* the reaction AlH2(acac)* → AlH(acac)* + H* on Ru(0001), acac: acetylacetonate: optB88-vdW//rev-vdW-DF2 (remark: this method puts whole depositions too far uphill) reaction energy at infinite separation of the adsorbed species 0.01 eV
* the reaction MoO2(acac)2* → MoO2(acac)* + acac* on Mo(321), acac: acetylacetonate: rev-vdW-DF2 (remark: this method puts whole depositions too far uphill) reaction energy at infinite separation of the adsorbed species -2.35 eV